Compound & Space group & Case & Theory & Remark & Result \\
\hline
anatase titania & I4₁/amd & Fe_{Ti} center, charge 0, spin 2, about D2d symmetry, nucleus: O with 3 Ti at 1.88 to 2.01 Å, 4.27 Å from the atom with the most spin, mean of 4 alike & DD-PBE0 on HSE06 geometries & - & ¹⁷O isotropic hyperfine coupling constant -0.08 MHz; ¹⁷O anisotropic hfi parameter (A∥ − a)/2 -0.26 MHz; ¹⁷O CQ -1.18 MHz; N↑ − N↓ in the atom's Voronoi cell 0.003 electrons \\
monoclinic ZrO2 & P21/c & vacancy of O next to a vacancy of O, charge -1, spin 1/2, on the O site with 4 Zr at a mean 2.21 Å and the O site with 4 Zr at a mean 2.21 Å, about Ci symmetry, nucleus: O with 3 Zr at 2.06 to 2.12 Å, 2.06 Å from the atom with the most spin, mean of 2 alike & DD-PBE0 on HSE06 geometries & - & ¹⁷O isotropic hyperfine coupling constant 1.89 MHz; ¹⁷O anisotropic hfi parameter (A∥ − a)/2 -1.41 MHz; N↑ − N↓ in the atom's Voronoi cell 0.014 electrons \\
hafnium zirconate & Pc & Oᵢ–Oᵢ, polar orthorhombic phase, Hf and Zr in alternate (001) planes, charge +1, spin 1/2, about C1 symmetry, nucleus: O with 1 O at 1.43 Å, 1 Zr at 2.10 Å and 1 Hf at 2.13 Å, part of the defect, 2.58 Å from the atom with the most spin & r2SCAN on HSE06 geometries & this charge is never the stable one; in a test radical the isotropic part was over 25% off the all-electron value & ¹⁷O isotropic hyperfine coupling constant -3.23 MHz; ¹⁷O anisotropic hfi parameter (A∥ − a)/2 -7.36 MHz \\
monoclinic HfO2 & P21/c & Au on Hf's site, charge +2, spin 1/2, about C1 symmetry, nucleus: O with 3 Hf at 2.06 to 2.11 Å, 2.59 Å from the atom with the most spin & PBEsol on HSE06 geometries & - & ¹⁷O isotropic hyperfine coupling constant -9.47 MHz; ¹⁷O anisotropic hfi parameter (A∥ − a)/2 -21.6 MHz; ¹⁷O CQ -1.55 MHz; N↑ − N↓ in the atom's Voronoi cell 0.139 electrons \\
α-quartz SiO2 & P3221 & As on Si's site next to C on Si's site, charge 0, spin 1/2, about C1 symmetry, nucleus: O with 1 C at 1.39 Å and 1 Si at 1.66 Å, 3.94 Å from the atom with the most spin & HSE & this charge is never the stable one & ¹⁷O isotropic hyperfine coupling constant -3.82 MHz; ¹⁷O anisotropic hfi parameter (A∥ − a)/2 -6.50 MHz; ¹⁷O CQ -9.87 MHz; EFG asymmetry parameter η 0.39; N↑ − N↓ in the atom's Voronoi cell 0.034 electrons; atomic s spin population ρs (PAW sphere) 0.001 electrons \\
alpha-aluminium oxide & R3̄c & In_{Al} center, charge +1, spin 1/2, about C1 symmetry, nucleus: O with 4 Al at 1.89 to 2.10 Å, 2.39 Å from the atom with the most spin & r2SCAN on HSE06 geometries & in a test radical the isotropic part was over 25% off the all-electron value & ¹⁷O isotropic hyperfine coupling constant -47.5 MHz; ¹⁷O anisotropic hfi parameter (A∥ − a)/2 -51.2 MHz \\
rutile germanium oxide & P4₂/mnm & Va_{O}–Va_{Ge}, charge -1, spin 1/2, about Cs symmetry, nucleus: O with 3 Ge at 1.87 to 1.92 Å, 2.65 Å from the atom with the most spin, mean of 2 alike & DD-PBE0 on HSE06 geometries & - & ¹⁷O isotropic hyperfine coupling constant -3.95 MHz; ¹⁷O anisotropic hfi parameter (A∥ − a)/2 -3.66 MHz; ¹⁷O CQ 7.64 MHz; N↑ − N↓ in the atom's Voronoi cell 0.017 electrons \\
zincite (zinc(II) oxide) & - & Pt_{Zn} center, charge +2, spin 1, about C3v symmetry, nucleus: O with 1 Pt at 2.01 Å and 3 Zn at 2.02 to 2.07 Å, 2.01 Å from the atom with the most spin, mean of 3 alike & PBEsol on HSE06 geometries & the ground state is unsure & ¹⁷O isotropic hyperfine coupling constant -20.9 MHz; ¹⁷O anisotropic hfi parameter (A∥ − a)/2 10.5 MHz; ¹⁷O CQ -4.76 MHz; N↑ − N↓ in the atom's Voronoi cell 0.263 electrons \\
InGaZnO4 & P2/m & Si on Ga's site next to a vacancy of Ga, Ga and Zn ordered in rows, charge -1, spin 1/2, about C1 symmetry, nucleus: O with 1 Ga at 1.89 Å and 1 Zn at 2.00 Å, with the most spin & DD-PBE0 on HSE06 geometries & this charge is never the stable one & ¹⁷O isotropic hyperfine coupling constant -44.6 MHz; ¹⁷O anisotropic hfi parameter (A∥ − a)/2 -122 MHz; ¹⁷O CQ -13.3 MHz; N↑ − N↓ in the atom's Voronoi cell 0.808 electrons \\
B1 magnesia & - & N_{O} center, charge +1, spin 1, about D3d symmetry, nucleus: O with 6 Mg at 2.09 to 2.11 Å, 5.94 Å from the atom with the most spin, mean of 6 alike & PBEsol on HSE06 geometries & - & ¹⁷O isotropic hyperfine coupling constant -0.18 MHz; ¹⁷O anisotropic hfi parameter (A∥ − a)/2 -0.58 MHz; ¹⁷O CQ -0.23 MHz; N↑ − N↓ in the atom's Voronoi cell 0.007 electrons \\
beta-gallia & C2/m & Hᵢ–Fe_{Ga}, charge +1, spin 5/2, on the Ga site with 6 O at a mean 2.00 Å, about Cs symmetry, nucleus: O with 2 Ga at 1.84 to 1.96 Å and 1 Fe at 1.92 Å, 1.92 Å from the atom with the most spin, mean of 2 alike & PBEsol on HSE06 geometries & - & ¹⁷O isotropic hyperfine coupling constant -13.2 MHz; ¹⁷O anisotropic hfi parameter (A∥ − a)/2 -1.85 MHz; ¹⁷O CQ 3.52 MHz; N↑ − N↓ in the atom's Voronoi cell 0.208 electrons \\
HfSiO4 & I41/amd & vacancy of O next to a vacancy of O, charge -1, spin 1/2, about C1 symmetry, nucleus: O with 1 Si at 1.70 Å and 2 Hf at 2.08 to 2.22 Å, 4.08 Å from the atom with the most spin & r2SCAN on HSE06 geometries & this charge is never the stable one; in a test radical the isotropic part was over 25% off the all-electron value & ¹⁷O isotropic hyperfine coupling constant -16.2 MHz; ¹⁷O anisotropic hfi parameter (A∥ − a)/2 -2.07 MHz \\